When ErAu₄ (I4/m) is calculated with r2SCAN, the volume is 19.0 Å³ per atom.